Formula	Space group	System	Theory	Remark	Result
HgZnSeTe	R3m	-	PW91	-	calculated gap between the highest occupied and lowest unoccupied levels 0.000 eV
In3P2As	P3m1	neutral P vacancy (site 1 of 2), 24-atom cell	DFT-r2SCAN	doubtful: the moment doesn't fit the electron count, so bands are partly filled on this k-mesh	calculated gap between the highest occupied and lowest unoccupied levels 0.000 eV
In4Sb3As	P-43m	neutral As-on-In antisite, 32-atom cell	DFT-PBEsol	-	calculated gap between the highest occupied and lowest unoccupied levels 0.000 eV
Ga5AlAsSb5	#8	Sn(Ga) center (site 4 of 5), 6.67% Sn-doped	DFT-PBE	-	calculated gap between the highest occupied and lowest unoccupied levels 0.000 eV
SiGe3	P3m1	Bi substituting for Si (site 2 of 2), under -0.75% of biaxial strain in the (0001) plane, 12.5% Bi	GFN1-xTB (tight binding)	-	calculated gap between the highest occupied and lowest unoccupied levels 0.000 eV
Cd4Hg2STe5	#156	-	HSEsol	-	calculated gap between the highest occupied and lowest unoccupied levels 0.181 eV
GeSi4	Imma	Bi substituting for Ge, 1 in 6	GFN1-xTB (tight binding)	-	calculated gap between the highest occupied and lowest unoccupied levels 0.000 eV
Zn2NCl	#156	C(N) center, +2% biaxial strain in the (0001) plane (indexed on the ordered cell), 25% C doping	PBE+D3(BJ)	-	calculated gap between the highest occupied and lowest unoccupied levels 0.000 eV
InGa2P3	#186	V(Ga)[0] center (site 1 of 2), 36-site supercell	DFT-PBEsol	-	calculated gap between the highest occupied and lowest unoccupied levels 0.000 eV
hausmannite (Mn3O4)	-	S(O) center, on 1 of 16 sublattice sites	RPBE	not the ground state	calculated gap between the highest occupied and lowest unoccupied levels 0.025 eV
InGa2PAs2	#156	Se(As) center (next to 1 Ga and 3 In), 25% Se-doped	DFT-HSE06	-	calculated gap between the highest occupied and lowest unoccupied levels 0.000 eV
HfSeTe	-	I(Te) center in a sheet, 14.3% I-doped	PW91	-	calculated gap between the highest occupied and lowest unoccupied levels 0.000 eV
GeSiO4	Pmn21	N substituting for O (next to 1 Ge and 2 Si), 6.25% N	HSE06@PBE	-	calculated gap between the highest occupied and lowest unoccupied levels 2.657 eV; net spin magnetization integrated over the cell 1 Bohr magnetons; maximum site-projected spin moment 0.300 Bohr magnetons
CdZnSSe	#156	Br(S) center (next to 4 Zn), 25% Br-doped	DFT-PBEsol	-	calculated gap between the highest occupied and lowest unoccupied levels 0.000 eV
rock-salt SnSe	Fm-3m	Sb substituting for Se, 6.25% Sb	DFT-PBE	-	calculated gap between the highest occupied and lowest unoccupied levels 0.000 eV
Al2InGa3Sb6	P31m	Cd substituting for Ga, 1 in 9	DFT-PBE	-	calculated gap between the highest occupied and lowest unoccupied levels 0.000 eV
InGa3Sb4	Amm2	neutral Ga interstitial, 32-atom cell	DFT-PBE	-	calculated gap between the highest occupied and lowest unoccupied levels 0.000 eV
SnGe2Si5	R3m	Ga substituting for Sn, 1 in 4	PBE+rVV10L	-	calculated gap between the highest occupied and lowest unoccupied levels 0.000 eV
GeSi5	C2/m	P substituting for Si (site 2 of 5), 1 in 30	DFT (LDA)	-	calculated gap between the highest occupied and lowest unoccupied levels 0.000 eV
vysotskite (PdS)	#84	-	DFT-r2SCAN	-	calculated gap between the highest occupied and lowest unoccupied levels 0.138 eV
GaAlAsSb	#25	Fe(Ga) center, 25% Fe-doped	DFT-PBEsol	doubtful: the moment doesn't fit the electron count, so bands are partly filled on this k-mesh	calculated gap between the highest occupied and lowest unoccupied levels 0.000 eV
GeSi3	#160	V(Si)[0] center (next to 1 Ge and 3 Si), 28-site supercell	DFT-PBEsol	doubtful: the moment doesn't fit the electron count, so bands are partly filled on this k-mesh	calculated gap between the highest occupied and lowest unoccupied levels 0.000 eV
GaBP2	#160	Si(B) center, +1% (0001) biaxial strain ({111} of the parent cubic lattice), 14.3% Si-doped	DFT-PBE	-	calculated gap between the highest occupied and lowest unoccupied levels 0.000 eV
In5As3Sb2	Cm	-	DFT (LDA)	-	calculated gap between the highest occupied and lowest unoccupied levels 0.000 eV
B6P	R-3m	neutral B-on-P antisite, 28-atom cell	r2SCAN0	-	calculated gap between the highest occupied and lowest unoccupied levels 0.000 eV
BiSb3Se3Te3	#8	Br(Se) center (next to 6 Sb), on 1 of 9 sublattice sites	PBE+D3(BJ)	-	calculated gap between the highest occupied and lowest unoccupied levels 0.000 eV
TiSnS2Se2	P3m1	Cl substituting for S (next to 3 Sn), 1 in 8	rev-vdW-DF2	-	calculated gap between the highest occupied and lowest unoccupied levels 0.000 eV
Pb3SnS4	#123	Bi(S) center (next to 2 Pb and 4 Sn), 25% Bi-doped	DFT-PBEsol	-	calculated gap between the highest occupied and lowest unoccupied levels 0.000 eV
GeSi2N4	#11	C(N) center (site 2 of 4), on 1 of 16 sublattice sites	PBE0@PBE	-	calculated gap between the highest occupied and lowest unoccupied levels 2.785 eV; net spin magnetization integrated over the cell 1 Bohr magnetons; maximum site-projected spin moment 0.232 Bohr magnetons
CoCO3	R-3c	-	DFT-PBEsol	not the ground state	calculated gap between the highest occupied and lowest unoccupied levels 0.000 eV
Ga6P3As2Sb	#156	C(As) center (site 1 of 2), on 1 of 6 sublattice sites	DFT-PBE	doubtful: the moment doesn't fit the electron count, so bands are partly filled on this k-mesh	calculated gap between the highest occupied and lowest unoccupied levels 0.000 eV
SnWS3Se	#156	Bi(Se) center, -1% (0001) epitaxial strain, dopant fraction 1/4	r2SCAN+rVV10	-	calculated gap between the highest occupied and lowest unoccupied levels 0.000 eV